ordered CdBeS1.5Se0.5 [#38], pressurized to 5 GPa / PBEsol / lowest q = 0 optical phonon frequency ν_opt (minus sign if imaginary) 41.29 1/cm / average electronic part of the relative permittivity 6.347 / mean long-wavelength refractive index 2.519
CsKNa2C4 [Pmm2] / r2SCAN / average distance from Cs to its 10 nearest neighbors 3.404 Å